DFT results

## solid Fe(C6H4N)(C5H5) (C6H4N has SMILES [N-]=C=C1C=CC=C1), molecular crystal structure, sp. gr. P212121, primitive cell containing 4 f.u.
rev-vdW-DF2 results
mean bond length ⟨d(Fe–C)⟩: 2.035 Å
shortest non-bonded N...H distance between molecules: 2.50 Å
shortest non-bonded C...H distance between molecules: 2.70 Å
shortest non-bonded N...C distance between molecules: 3.27 Å

## solid Fe2(C4H8S2)(CO)6 (C4H8S2 has SMILES CCC([S-])C[S-]), molecular crystal, P-1, Z = 4 (primitive cell), ordered model of the disordered structure
rev-vdW-DF2 results
mean bond length ⟨d(Fe–C)⟩: 1.770 Å
mean bond length ⟨d(Fe–S)⟩: 2.249 Å
mean d(Fe···Fe), bridged: 2.505 Å
shortest non-bonded S...H distance between molecules: 2.73 Å
shortest non-bonded O...H distance between molecules: 2.50 Å
shortest non-bonded O...C distance between molecules: 3.14 Å